Simulation summary

formula	symmetry	system	theory	remark	result	experiment
bare ruthenium(0001)	-	bis(ethylcyclopentadienyl)ruthenium adsorbed on a full inhibitor layer of acetylacetone (enol) (bound by Hacac → C5H7O2* + ½ H2; 2.5 per nm²), 1.57 nm² supercell	r2SCAN+rVV10	-	d(H_mol···O_inh), shortest 2.42 Å; precursor Ru height above the top non-hydrogen atom of the undisturbed layer 0.5 Å; net QTAIM (Bader) charge of the adsorbed species -0.01 e	-
the gas-phase dissociation Sn(tBu)(NMe2)2⁻ → Sn(NMe2)2 + tBu⁻	-	-	ωB97M-V//ωB97X-D3(BJ)	not checked against measurements	dissociation energy at 0 K 2.77 eV	-
the aqueous equilibrium [Ni(NH2OH)(H2O)5]²⁺ ⇌ [Ni(NH2O)(H2O)5]⁺ + H⁺	-	ligand, in any protonation state: hydroxylamine	ωB97M-V/C-PCM//B3LYP-D4 with no outer waters and a literature proton hydration energy	the same calculation in ωB97M-V/SMD missed its lab check	pK_a at 25 °C 8.4	-
Y-doped wurtzite GaN with Y on 16.7% of cation sites	-	Ga40Y8N48 SQS (one configuration), (0001) film strained biaxially by -1%, homogeneous +P to -P or reverse switching through the layered hexagonal structure	DFT-PBEsol	not checked against measurements	ferroelectric switching barrier 463.8 meV per formula unit; reaction energy of polarization switching, E_final − E_initial, without dopant rearrangement 3.2 meV per formula unit	-
Si(100)-(2×1), with one OH and one H on each dimer, and every OH on the same side of the row	-	C atom (in a molecule with no bond to the surface; bonded to H and 2 C; one of 5 alike) of intact adsorbed aniline, coverage 0.85 per nm²	r2SCAN ΔSCF on r2SCAN+rVV10 geometries	-	EB(C 1s) (adsorbate-free surface E_vac = 0, calibrated to one experimental line) 289.21 eV	-
free pair of neutral carbon and antimony atoms	-	b = 0 trajectory on the lowest electronic state found, as a function of relative translational energy	scalar-relativistic r2SCAN	not checked against measurements	distance of closest approach at 1000 eV 0.4298 Å; distance of closest approach at 3000 eV 0.273 Å	-
clean W(110) vs. amorphous HfO2 with 6.7 OH/nm²	-	initial uptake of tetrakis(dimethylamido)hafnium after the inhibitor trimethylamine (100 Pa; a full layer wherever it stays), precursor pressure of 10 Pa	transition-state theory on r2SCAN+rVV10 (no better than guessing on published processes)	this method missed its lab check on sticking probabilities; first steps on ideal surfaces, not a film's selectivity; one patch of a glass that a learned potential made; this approach missed its lab check on selectivity; uptake on W(110) may be too high	decadic logarithm of the uptake rate ratio r(W(110))/r(HfO2) at 150 °C -12.3; decadic logarithm of the uptake rate ratio r(W(110))/r(HfO2) at 250 °C -12.0; decadic logarithm of the uptake rate ratio r(W(110))/r(HfO2) at 350 °C -11.8	-
Σ3 (112) symmetric tilt grain boundary about the [1-10] axis in CsCl-type RuAl, with an interstitial C	-	2.29 at/nm² of solute	r2SCAN + Landauer transport	this method missed its lab check on pure metals' clean boundaries	increase in resistance-area product over the clean boundary 0.189 fΩ m²; Sharvin-corrected specific resistance 0.844 fΩ m²; electron reflection coefficient R (mean) 53.6 %; G/A (Landauer) 0.6347 ×10¹⁵ S/m²	-
Cu	Fm-3m	(701) facet, vicinal to (100), no surface reconstruction	r2SCAN+rVV10 on rescaled PBEsol geometries	not checked against measurements	work function 4.5 eV	Cu (Fm-3m): work function = 4.7 eV (approximate value, photoelectric)
(001)-oriented polar orthorhombic Hf0.5Zr0.5O2 (space group Pca2_1) between short-circuited (110)-oriented tungsten electrodes	-	film: ordered alloy of 8 cation planes, electrodes: bcc W strained to the film, interfaces: abrupt, single domain, P reference: cubic fluorite, added H at top interface: 1/2 per outermost cation, P direction: away from top interface	LDA on r2SCAN+rVV10 geometries	not checked against measurements; includes any change in the interface's reconstruction	energy change from the stoichiometric interface (relative to H2 at 0 K, uncorrected) -0.61 eV per H added	-
isolated slab with 8 metal-atom layers built from bulk P21/c HfO2 in the (-101) orientation	-	after adsorption of 1 NH3 per 35 Å² on each of the two surfaces	r2SCAN+rVV10	not checked against measurements; sensitive to the arrangement of H	Δd_1,2/d_bulk (cation layers counted from the higher-vacuum-level face) -6.0 %; Δd_2,3/d_bulk (cation layers counted from the higher-vacuum-level face) 3.9 %; Δd_3,4/d_bulk (cation layers counted from the higher-vacuum-level face) 0.0 %; Δd_4,5/d_bulk (cation layers counted from the higher-vacuum-level face) -0.4 %; Δd_5,6/d_bulk (cation layers counted from the higher-vacuum-level face) 1.2 %; Δd_6,7/d_bulk (cation layers counted from the higher-vacuum-level face) -0.6 %	-
free pair of neutral copper and mercury atoms	-	state: lowest found, energy reference: free atoms	scalar-relativistic PBE0	not checked against measurements	interaction energy ΔE_int at 1.4 Å 31.79 eV; interaction energy ΔE_int at 1.5 Å 20.20 eV; interaction energy ΔE_int at 1.6 Å 12.70 eV; interaction energy ΔE_int at 1.8 Å 4.694 eV; interaction energy ΔE_int at 2 Å 1.401 eV; interaction energy ΔE_int at 2.2 Å 0.125 eV	-
loss of one H atom from adsorbed CH2N to the Mo(111) surface, leaving HCN* and H*	-	-	RPBE//rev-vdW-DF2	not checked against measurements	reaction energy with each species adsorbed separately -0.31 eV	-
WF4(AsH3)⁺ formation from gas-phase WOF4(AsH3) (e⁻ + WOF4(AsH3) → WF4(AsH3)⁺ + O + 2e⁻)	-	-	PBE0-D3(BJ)//ωB97X-D3(BJ)	not checked against measurements	thermodynamic threshold energy at 0 K 14.63 eV	-
a free-standing (111) film of 5 cation layers cut from polar orthorhombic (Pca21) Hf0.5Zr0.5O2	-	polar axis c, Hf and Zr in alternate planes, with 5 H2O taken up on each face per 45 Å² cell	r2SCAN+rVV10	not checked against measurements	average M–OH distance for OH bridging 2 metal centers on the P+ side 2.20 Å; mean Bader charge of μ_2-OH on the face at the positive end of the polarization -0.71 e; average M–OH distance for OH bridging 3 metal centers on the P+ side 2.30 Å; mean Bader charge of μ_3-OH on the face at the positive end of the polarization -0.70 e; mean Bader charge of H2O bound to no cations (at the polarization's positive face) -0.02 e; mean bond distance to the cation for 1-coordinate H2O on the positively polarised face 2.36 Å	-
rutile SnO2	P42/mnm	Al on Sn's site next to a vacancy of O, charge +1, atom: Al with 5 O at 1.77 to 1.92 Å, part of the defect	PBEsol ΔSCF on r2SCAN geometries	such values missed their lab check, which had only other elements	Al 2p core-level shift with respect to Al_Sn in the -1 charge state 0.60 eV	-
amorphous Al2O3 with 7.2 OH per nm²	-	3-hexyne adsorbed, 1.11 nm² cell	r2SCAN+rVV10	includes a surface proton's move; one patch of a glass that a learned potential made; the slab has a lower form	minimum C(molecule)–H(surface) distance 2.25 Å; net QTAIM (Bader) charge of the adsorbed species 0.04 e	-
InAl7N8	Cm	interstitial W, chemically ordered alloy	r2SCAN with HSE06 band edges	a lower state may be missing; a further charge may be stable	lowest stable defect charge state 0.00 e	-
gas-phase reaction Hf(NEtMe)(OMe)3 → Hf(NHMe)(OMe)3 + C2H4	-	-	transition-state theory on ωB97M(2)//PBE0-D3(BJ)	not checked against measurements	common logarithm of the unimolecular rate coefficient in the high-pressure limit (s⁻¹), 200 °C -18.4; common logarithm of the unimolecular rate coefficient in the high-pressure limit (s⁻¹), 300 °C -12.9; common logarithm of the unimolecular rate coefficient in the high-pressure limit (s⁻¹), 400 °C -9.0	-
free-standing 2H-WSe2 monolayer containing Cl_Se next to V_Se in the opposite Se sublayer	-	-	DFT-HSE06	not checked against measurements	pairing energy for neutral pair from neutral constituents (isolated defects minus complex) 0.74 eV	-
GaN capped with SiO2 on its polar surfaces	-	Si atom (bonded to 4 O at 1.60 to 1.63 Å; 1.5 Å from the defect's centre; 5.1 Å into the amorphous SiO2 from the interface at the Ga face (0001) of GaN) at an O vacancy (charge +2; 4.4 Å into the amorphous SiO2 from the interface at the Ga face (0001) of GaN) in a stack	r2SCAN ΔSCF on HSE06 geometries	atoms' shifts narrowly missed their lab check; one small model of the interface; includes a wider rearrangement of the stack; atoms move off their sites; the defect has rebonded away from its first site; the frozen core made Si's shifts 12% too large in test molecules	Si 2p BE shift vs. the same atom without the defect 0.63 eV	-
clean CoSi2(111) with the surface stacking sequence Si/Co/Si	-	surface Si atom (bonded to 2 Co and 2 Si, and to F of the adsorbate; level with the adsorbate-free surface's top heavy atom) beside reacted F2 (split into 2 × F (on Si)), adsorbate coverage of 0.91 per nm²	PBEsol ΔSCF on r2SCAN+rVV10 geometries	its lab check passed, but had no case like this; other products may be lower	BE(Si 2p3/2) relative to the Fermi edge with single-line experimental calibration 99.94 eV; Si 2p3/2 CLS relative to the substrate component 0.36 eV	-
amorphous SiO2 surface with an OH density of 4.1 nm⁻²	-	reaction O-[C3H9Si]* + Hf(OtBu)4 → O-Hf(OtBu)3* + [C3H9Si]OtBu (Hf(OtBu)4 = tetrakis(tert-butoxo)hafnium) at a full inhibitor layer of (dimethylamino)trimethylsilane (bound by SiMe3(NMe2) + H* → SiC3H9* + C2H7N; 2.8 per nm²), 1.45 nm² supercell	ωB97M-V//r2SCAN+rVV10	not checked against measurements; one patch of a glass that a learned potential made; the slab has a lower form	ETS − E(separated reactants) 1.57 eV; activation barrier from the adsorbed state 2.51 eV; ΔE, separated reactants → adsorbed products 1.20 eV; net reaction energy with reactants and products at infinite separation -0.33 eV	-
C49 ZrSi2(001) with a flat, clean surface	-	(1×1) surface cell	DFT-r2SCAN	not checked against measurements	fraction of electron reflection that is interband 0.23	-